First-principles data

1. Ni(CO)4 adsorbed on Ni/Si-terminated NiSi(111) precovered with 5.2 Si per nm², 1.16 nm² cell: rev-vdW-DF2 (remark: the surface itself rearranges; an adsorbed state may be short-lived) minimum adsorbate–surface Ni–Si distance 2.39 angstrom, shortest bond between an Ni atom of the adsorbate and an Ni atom of the surface 2.53 angstrom, minimum adsorbate–surface C–Ni distance 1.93 angstrom, minimum adsorbate–surface C–Si distance 1.88 angstrom, minimum adsorbate–surface O–Si distance 1.72 angstrom, d_max(Ni-C) within the adsorbate 2.08 angstrom
2. Ni(tmeda)Cl adsorbed on Si-terminated NiSi2(111), tmeda: tetramethylethylenediamine: rev-vdW-DF2 minimum adsorbate–surface Ni–Si distance 2.29 angstrom, shortest bond between an Ni atom of the adsorbate and an Ni atom of the surface 2.39 angstrom, minimum adsorbate–surface N–Si distance 2.20 angstrom, minimum adsorbate–surface Cl–Si distance 2.22 angstrom, d_max(C-N) within the adsorbate 1.49 angstrom, internal C-C bond length of the adsorbate 1.52 angstrom